Simulation summary

1. amorphous In-Ga-O with In:Ga = 3:1, O atom (bonded to 3 In and 1 Ga; 2.95 Å from the defect) at an O vacancy (charge 0; the missing O was bonded to 4 In; nearest metals In at 1.7 Å, In at 2.3 Å, In at 2.6 Å, In at 2.7 Å and Ga at 2.9 Å): HSE06 on r²SCAN geometries (remark: such values missed their lab check; a learned potential made the glass; it may ionize in a larger cell) quadrupole coupling C_Q of ¹⁷O -3.27 MHz
2. amorphous Ga-Zn-O with Ga:Zn = 2:1, O atom (bonded to 1 Ga and 3 Zn; 3.29 Å from the defect) at interstitial H (charge +1; as a hydroxyl; nearest metals Zn at 2.4 Å, Ga at 2.4 Å, Ga at 2.5 Å, Zn at 2.6 Å and Ga at 2.7 Å): r2SCAN (remark: such values missed their lab check; a learned potential made the glass) quadrupole coupling C_Q of ¹⁷O -1.53 MHz, field-gradient asymmetry η 0.55
3. alpha-quartz SiO2 in #154, vacancy-phosphorus pair (V_{Si}–P_{Si}), net spin 1 μB at charge 0 and 0 μB at charge -1, in a metastable form at charge 0: HISS mass-weighted displacement ΔQ between the charge states (0/-1) 2.06 amu^½ Å, largest displacement of an atom between the charge states (0/-1) 0.17 Å
4. wurtzite GaN, zinc-cadmium pair (Zn_{Ga}–Cd_{Ga}), charge 0, spin 1, about C1 symmetry, nucleus: Cd with 4 N at 2.12 to 2.23 Å, part of the defect, 2.17 Å from the atom with the most spin: DD-PBE0 on HSE06 geometries (remark: the isotropic part lacks core polarization) isotropic ¹¹¹Cd hyperfine coupling a 329 MHz, axial ¹¹¹Cd hyperfine coupling b (A∥ = a + 2b) 18.1 MHz